DFT results

## tetragonal Co2ZnS4 (space group I4_1/amd, #141), substitutional Ti on the Co site, substitution level 1/8
DFT (PBEsol) results
lattice constant a: 6.753 Å
lattice constant c: 9.523 Å
mean distance from the doped site to its 6 nearest neighbours: 2.407 Å
change in volume per atom: 1.709 %

## trigonal AlGa2P2Sb (space group P3m1, #156), substitutional S on the P site (next to 1 Al and 3 Ga), substitution level 1/8
DFT (PBE) results
lattice constant a: 4.108 Å
lattice constant c: 9.939 Å
mean distance from the doped site to its 4 nearest neighbours: 2.549 Å
change in volume per atom: 1.352 %

## NaTlO2 (space group R-3m), N substituting for O, 1 in 14
r2SCAN meta-GGA results
lattice constant a: 3.388 Å
lattice constant c: 16.33 Å
mean distance from the doped site to its 6 nearest neighbours: 2.431 Å
change in volume per atom: 0.740 %

## TiNbB4 (space group P6/mmm), Cl substituting for B, 1 in 16
DFT (PBEsol) results
lattice constant a: 3.121 Å
lattice constant c: 6.626 Å
mean distance from the doped site to its 3 nearest neighbours: 2.155 Å
change in volume per atom: 6.777 %

## cubic Ga4AsN3 (space group P-43m, #215)
DFT (PBEsol) results
lattice constant a: 4.799 Å

## CuInPI (space group I212121), Pd substituting for Cu, 25% Pd
DFT (PBE) results
lattice constant a: 5.795 Å
lattice constant b: 6.125 Å
lattice constant c: 12.74 Å
mean distance from the doped site to its 2 nearest neighbours: 2.292 Å
change in volume per atom: 0.550 %

## hcp cobalt, substitutional Fe atom, 4.17% Fe doping, -3% biaxial strain in the (0001) plane
DFT (PBE) results
lattice constant a: 2.413 Å
lattice constant c: 4.127 Å
mean distance from the doped site to its 12 nearest neighbours: 2.465 Å
change in volume per atom: 0.521 %

## trigonal lead(II) bromide (space group P3m1, #156)
r²SCAN+rVV10 results
lattice constant a: 4.409 Å
lattice constant c: 18.78 Å

## trigonal ordered WS1.25Te0.75 (space group P3m1, #156), substitutional Mo on the W site (site 4 of 4), substitution level 1/12
PBE+D3(BJ) results
lattice constant a: 3.270 Å
lattice constant c: 25.44 Å
mean distance from the doped site to its 6 nearest neighbours: 2.436 Å
change in volume per atom: -0.048 %

## titanium, (0001) slab, thickness ≈ 12 Å
DFT (PBEsol) results
lattice constant a: 2.897 Å
mean distance to the nearest neighbour: 2.751 Å
height between the outermost atoms: 8.992 Å

## mohite (dicopper tin trisulfide), substitutional P on the S site (site 1 of 3), P doping level: 16.7%
r2SCAN meta-GGA results
lattice constant a: 6.637 Å
lattice constant b: 11.46 Å
lattice constant c: 6.666 Å
mean distance from the doped site to its 4 nearest neighbours: 2.362 Å
change in volume per atom: -0.408 %

## AuAlC2N4 (space group C2/m), B substituting for C, 25% B
DFT (PBE) results
lattice constant a: 9.849 Å
lattice constant b: 3.126 Å
lattice constant c: 6.249 Å
mean distance from the doped site to its 2 nearest neighbours: 1.342 Å
change in volume per atom: -2.558 %

## trigonal Si6CGe5 (space group P3m1, #156), substitutional Al on the Si site (site 6 of 6), substitution level 1/18
DFT (PBEsol) results
lattice constant a: 3.786 Å
lattice constant c: 18.79 Å
mean distance from the doped site to its 4 nearest neighbours: 2.414 Å
change in volume per atom: 0.423 %

## monoclinic ordered ZnSe0.5Te0.5 (space group Pm, #6), substitutional I on the Te site (site 1 of 3), substitution level 1/6
DFT (PBEsol) results
lattice constant a: 7.227 Å
lattice constant b: 4.198 Å
lattice constant c: 10.13 Å
mean distance from the doped site to its 4 nearest neighbours: 2.814 Å
change in volume per atom: 2.196 %

## tetragonal Si2C3 (space group I-4m2, #119)
DFT (PBE) results
lattice constant a: 2.984 Å
lattice constant c: 21.44 Å

## orthorhombic AlGa3InAs5 (space group Imm2, #44), substitutional Si on the As site (site 5 of 5), Si doping level: 10%
DFT (PBE) results
lattice constant a: 4.106 Å
lattice constant b: 4.095 Å
lattice constant c: 29.37 Å
mean distance from the doped site to its 4 nearest neighbours: 2.434 Å
change in volume per atom: -0.438 %